Computed values

compound	space group	case	method	remark	result
IrAlO₄	I4₁md, no. 109	-	MACE-MPA-0 (machine-learned potential)	without LO-TO splitting	highest phonon wavenumber at q = 0 (without LO–TO splitting) 651 cm^-1
Ti₄CrMoPt₂	P4/mmm, no. 123	-	PET-OMat-S (machine-learned potential)	-	lowest zone-center optical phonon frequency (negative if imaginary) 81.48 cm^-1
Ge₃P₄	P4̄3m, no. 215	-	hybrid DFT (HSE06)	-	ΔHf 0.0 eV/atom
DyCuNiGe₂	I4̄m2, no. 119	ε = -4.5% along [100], all other strain components zero	DFT-PBEsol	-	magnetization M 1.0 Bohr magnetons per atom